Relaxed structures from a DFT study of one impact of a neutral 25 eV Ar atom on Si(111), with one H on each top Si atom, after 5.2 exchanges per nm² of H for F; incident along the normal, aimed at a point 0.1 Å from the highest Si atom, on a line that passes 0.10 Å from H 1.5 Å above the top and 0.10 Å from Si at the top

They can include metastable forms, forms that only their symmetry keeps from distorting, and reference structures, such as a clean host or a free molecule. Many lattices were held, and may come from another functional. Learned potentials proposed many of the starting structures, and made any amorphous part.

A slab after an impact (6 F, 11 H and 72 Si atoms, net moment 1 μB), relaxed in r2SCAN with the first 27 atoms held:
89
Lattice="-5.7655 9.9861 0 -5.7655 -9.9861 0 0 0 27.3" pbc="T T F"
H -5.766 -5.548 2
H -7.687 -2.219 2
H -3.844 -2.219 2
H -9.609 1.11 2
H -5.766 1.11 2
H -1.922 1.11 2
H -7.687 4.438 2
H -3.844 4.438 2
H -5.766 7.767 2
Si -5.766 -5.548 3.496
Si -7.687 -2.219 3.496
Si -3.844 -2.219 3.496
Si -9.609 1.11 3.496
Si -5.766 1.11 3.496
Si -1.922 1.11 3.496
Si -7.687 4.438 3.496
Si -3.844 4.438 3.496
Si -5.766 7.767 3.496
Si -3.844 -6.657 4.28
Si -5.766 -3.329 4.28
Si -1.922 -3.329 4.28
Si -7.687 0 4.28
Si -3.844 0 4.28
Si 0 0 4.28
Si -5.766 3.329 4.28
Si -1.922 3.329 4.28
Si -3.844 6.657 4.28
Si -5.765 -3.343 6.643
Si -7.702 0.002 6.632
Si -3.831 0.001 6.631
Si -9.607 3.298 6.633
Si -5.767 3.322 6.632
Si -1.925 3.298 6.632
Si -7.675 6.658 6.632
Si -3.859 6.658 6.632
Si -5.766 9.975 6.626
Si -5.766 -7.788 7.433
Si -7.726 -4.477 7.428
Si -3.808 -4.479 7.432
Si -9.613 -1.117 7.426
Si -5.768 -1.082 7.435
Si -1.92 -1.117 7.425
Si -7.68 2.208 7.434
Si -3.854 2.209 7.433
Si -5.767 5.528 7.437
Si -5.756 -3.306 9.186
Si -5.766 -7.798 9.788
Si -7.773 -4.498 9.825
Si -3.756 -4.498 9.833
Si -9.616 -1.126 9.773
Si -1.921 -1.128 9.771
Si -5.765 -1.021 9.839
Si -7.707 2.187 9.787
Si -3.827 2.188 9.786
Si -5.767 5.532 9.79
Si -9.616 1.078 10.602
Si -1.916 1.077 10.595
Si -5.768 7.746 10.586
Si -5.767 -5.6 10.656
Si -7.732 -2.217 10.694
Si -3.799 -2.213 10.709
Si -5.77 1.197 10.652
Si -7.62 4.353 10.657
Si -3.91 4.36 10.655
Si -1.934 1.07 12.946
Si -5.769 7.752 12.929
Si -5.777 -5.338 12.984
Si -7.417 -2.481 12.993
Si -4.127 -2.464 13.001
Si -9.59 1.062 12.955
Si -5.759 1.064 12.99
Si -7.669 4.429 13.001
Si -3.867 4.423 13
Si -7.643 -6.644 13.637
Si -3.893 -6.637 13.644
Si -9.55 -3.282 13.597
Si -1.993 -3.274 13.596
Si -7.655 -0.182 13.623
Si -3.849 -0.174 13.605
Si -5.765 9.964 13.7
Si -5.769 3.282 13.774
F -9.583 -3.246 15.216
F -1.954 -3.245 15.214
F -7.673 -0.178 15.237
F -3.836 -0.152 15.22
H -5.769 9.953 15.19
F -7.61 -6.691 15.251
F -3.928 -6.697 15.256
H -5.767 3.294 15.264
